Computed values

According to r2SCAN+rVV10, Ni₂TeS₂ [P1] has a formation energy from the elements of -0.38 eV atom⁻¹.

According to DFT (r2SCAN), NiCuF₇ [P1̄] has a largest local moment of 1.14 μB, a saturation magnetic polarisation J_s of 0.00 T and an energy gain of the FM state over the most stable alternative spin configuration of -10.2 meV per magnetic atom.

At the DFT (r2SCAN) level, AlCoMn [P4₂/mnm] shows a mean atomic volume of 12.6 Å3/atom.

At the r2SCAN+U+rVV10 level, CdCl2-type NiCl2 [R-3m] shows a density of 3.60 g/cc and a ΔE vs. competing phases of -432 meV atom⁻¹. Experimentally, it has a density of 3.51 g/cm³ (298 K).